Compound  System  Method  Remark  Result
defect-free N site near the interface of Si₃N₄ on the Si(001) substrate  2.3 Å into the amorphous Si3N4 from interface 2, total charge +1, reaction: H in a bond of the channel → H on the interface's N  r2SCAN meta-GGA  one path at one site in one model; not checked against measurements  forward barrier 2.16 eV; reverse barrier 1.85 eV; reaction energy (final less initial state) 0.31 eV
oxygen vacancy near the Al₂O₃/Al₀.₂₅Ga₀.₇₅N(0001) interface  1.1 Å into the amorphous Al2O3 from interface 1, the Ga face, (0001), of Al0.25Ga0.75N against Al2O3, total charge 0, reaction: the O vacancy + H2 → 2 H on its cations  r2SCAN meta-GGA  one path at one site in one model; the start was held apart, and is no minimum; a doubtful saddle; no saddle lies above both ends; not checked against measurements  forward barrier 0.00 eV
an O vacancy near the interface of SiO2 on the polar faces of Al0.25Ga0.75N  1.0 Å into the amorphous SiO2 from interface 1, the metal face, (0001), of Al0.25Ga0.75N against SiO2, total charge +2, reaction: H in the O vacancy + H on a nearby anion → the vacancy + H2  HISS  one path at one site in one model; the H2 is bound to the site; not checked against measurements  forward barrier 0.97 eV; reverse barrier 0.09 eV; reaction energy (final less initial state) 0.88 eV
normal Si–Si bond in the vicinity of the Si₀.₇₅Ge₀.₂₅(001)/SiO₂ interface (Si₀.₇₅Ge₀.₂₅ at the in-plane lattice constant of Si)  1.5 Å into the Si0.75Ge0.25 from interface 1, total charge +1, reaction: Si-H-Si → Si-Si + H on a nearby anion  HSE06 hybrid DFT  one path at one site in one model; not checked against measurements  forward barrier 1.88 eV; reverse barrier 1.63 eV; reaction energy (final less initial state) 0.25 eV
O vacancy near the interface of amorphous Al₂O₃ on single-layer MoS₂  6.2 Å into the amorphous Al2O3 from interface 1, total charge 0, reaction: the O vacancy + H2 → 2 H on its cations  HSE06+D3(BJ)  one path at one site in one model; may include a change elsewhere in the stack; the climb out of an intermediate well exceeds this barrier; more than one step, with one saddle converged; not checked against measurements  forward barrier 0.16 eV
vacant O site near the junction of GeO₂ with the (001) surface of Ge  2.1 Å into the amorphous GeO2 from interface 1, total charge 0, reaction: Ge-Ge + H2O → Ge-OH + H-Ge  HSE06 hybrid DFT  one path at one site in one model; not checked against measurements  forward barrier 1.71 eV; reverse barrier 0.86 eV; reaction energy (final less initial state) 0.86 eV
a regular Al-Sn bond near the interface of amorphous Al2O3 on SnO(001)  0.7 Å into the SnO from interface 1, total charge 0, reaction: Al-Sn + HCl → Al-Cl + H-Sn  RPBE  one path at one site in one model; not checked against measurements  forward barrier 1.01 eV; reverse barrier 0.31 eV; reaction energy (final less initial state) 0.70 eV
a Si dangling bond (backed by two Ge and one O) near the interface of HfO2/SiO2 on Si0.75Ge0.25(001) strained to Si  0.4 Å into the Si0.75Ge0.25 from interface 4, the lower (001) face of Si0.75Ge0.25 against SiO2, total charge 0, reaction: Si-H + H2S → Si-SH + H2  r2SCAN meta-GGA  one path at one site in one model; not checked against measurements  forward barrier 1.53 eV
regular Si-O bond near the interface of SiO₂ on Si₀.₅Ge₀.₅(001) strained to Si  0.8 Å into the amorphous SiO2 from interface 1, total charge 0, reaction: Si-O + HF → Si-F + H-O  RPBE  one path at one site in one model; an end point may not be fully relaxed; not checked against measurements  forward barrier 1.63 eV; reverse barrier 0.32 eV; reaction energy (final less initial state) 1.31 eV
regular Hf–O bond near the interface of orthorhombic-phase Hf₀.₅Zr₀.₅O₂(100) on amorphous SiO₂  0.2 Å into the orthorhombic Hf0.5Zr0.5O2 from interface 1, total charge 0, reaction: among the atoms of Hf-O + HF, a step that breaks Zr-O, Hf-O, Hf-O, Hf-O, Si-O and F-H and forms Zr-O, Hf-O, Hf-O, Si-F and O-H  HISS  one path at one site in one model; a more direct path may be much lower; an end point may not be fully relaxed; not checked against measurements  forward barrier 1.61 eV
dangling bond on an As atom bonded to two Ga and one As, near the interface of Al₂O₃ deposited on the As-terminated GaAs(001) surface  1.2 Å into the GaAs from interface 1, the upper As-terminated (001) face of GaAs against Al2O3, total charge 0, reaction: As-H → bare As + H on a nearby anion  RPBE  one path at one site in one model; not checked against measurements  forward barrier 1.25 eV; reverse barrier 0.99 eV; reaction energy (final less initial state) 0.27 eV
regular Si-O bond near the Si₄O₅N₂/Si(001) interface  1.4 Å into the amorphous Si4O5N2 from interface 1, total charge 0, reaction: among the atoms of Si-O + H2O, a step that breaks O-H and forms Si-O and O-H  HISS  one path at one site in one model; a more direct path may be much lower; an end point may not be fully relaxed; not checked against measurements  forward barrier 2.02 eV; reverse barrier 1.19 eV
O-vacancy defect near the Al₂O₃–4H-SiC(0001) interface  5.4 Å into the amorphous Al2O3 from interface 1, the Si face, (0001), of 4H-SiC against Al2O3, total charge +1, reaction: H in the O vacancy → the vacancy + H on a nearby anion  HSE06 hybrid DFT  one path at one site in one model; not checked against measurements  forward barrier 2.26 eV
vacant O site near the interface of orthorhombic-phase HfO₂(100) on amorphous SiO₂  5.0 Å into the amorphous SiO2 from interface 1, total charge 0, reaction: Si-Si + a free H atom → Si• + H-Si, or a bridge of H  RPBE  one path at one site in one model; an end point may not be fully relaxed; may include a change elsewhere in the stack; the start is hardly a minimum; not checked against measurements  forward barrier 0.04 eV; reaction energy (final less initial state) -1.37 eV
defect-free O site near the interface of HfO₂ on the Si(001) substrate  0.0 Å into the Si from interface 1, the upper (001) face of Si against HfO2, total charge +1, reaction: H in a bond of the channel → H on the interface's O  HISS  one path at one site in one model; an end point may not be fully relaxed; the path dips below its start; not checked against measurements  forward barrier 1.87 eV
Ge DB backed by three Ge atoms near the Ge(001)/HfO₂ interface  0.6 Å into the Ge from interface 1, the upper (001) face of Ge against HfO2, total charge 0, reaction: Ge• + HCl → Ge-Cl + H  r2SCAN meta-GGA  one path at one site in one model; the released atom ends up bonded, not free; an end point may not be fully relaxed; more than one step, with one saddle converged; the path dips below its start; not checked against measurements  forward barrier 0.52 eV
O vacancy in the vicinity of the a-SiO₂/a-La₂O₃ interface  1.5 Å into the amorphous La2O3 from interface 2, total charge +1, reaction: H in the O vacancy → the vacancy + H on a nearby anion  r2SCAN meta-GGA  one path at one site in one model; may include a change elsewhere in the stack; a lower spin state wasn't relaxed; not checked against measurements  forward barrier 2.66 eV; reverse barrier 0.63 eV; reaction energy (final less initial state) 2.03 eV